## MoCo2B4 [Immm]
PBEsol+DMFT results
largest persistent d-electron local moment in the paramagnet: 0.111 Bohr magnetons
largest instantaneous d-shell magnetic moment: 1.705 Bohr magnetons
quasi-particle mass in units of the bare band mass: 1.245

## V4SnB2Se [P-6m2]
PBEsol+DMFT results
largest persistent d-electron local moment in the paramagnet: 0.196 Bohr magnetons
largest instantaneous d-shell magnetic moment: 1.847 Bohr magnetons
quasi-particle mass in units of the bare band mass: 1.272

## NaRhSe2 [R3m]
PBEsol+DMFT results
largest persistent d-electron local moment in the paramagnet: 0.033 Bohr magnetons
largest instantaneous d-shell magnetic moment: 1.162 Bohr magnetons

## ordered CoGa0.5Al0.5 [Fm-3m]
PBEsol+DMFT results
largest persistent d-electron local moment in the paramagnet: 0.173 Bohr magnetons
largest instantaneous d-shell magnetic moment: 1.342 Bohr magnetons
quasi-particle mass in units of the bare band mass: 1.438

## CoNi2Ga [P4/mmm], -1% uniaxial strain along [001]
PBEsol+DMFT results
largest persistent d-electron local moment in the paramagnet: 1.211 Bohr magnetons
largest instantaneous d-shell magnetic moment: 1.683 Bohr magnetons
quasi-particle mass in units of the bare band mass: 3.220

## PdSe2 [Pa-3]
PBEsol+DMFT results
largest persistent d-electron local moment in the paramagnet: 0.076 Bohr magnetons
largest instantaneous d-shell magnetic moment: 0.895 Bohr magnetons
quasi-particle mass in units of the bare band mass: 1.086

## NbRuFe4 [F-43m]
PBEsol+DMFT results
largest persistent d-electron local moment in the paramagnet: 1.301 Bohr magnetons
largest instantaneous d-shell magnetic moment: 2.170 Bohr magnetons
quasi-particle mass in units of the bare band mass: 2.864

## Ca2VO3 [Immm], -0.8% uniaxial strain along [010]
PBEsol+DMFT results
largest persistent d-electron local moment in the paramagnet: 2.928 Bohr magnetons
largest instantaneous d-shell magnetic moment: 2.999 Bohr magnetons